First-principles data

amorphous InGaZnO4 with a low mass density of 5.53 g cm⁻³, O atom (bonded to 3 In and 1 Zn at 1.96 to 2.30 Å), defect-free, quenched sample 1 / r2SCAN with semicore states (remark: such values missed their lab check; a learned potential made the glass) / ¹⁷O C_Q 3.18 MHz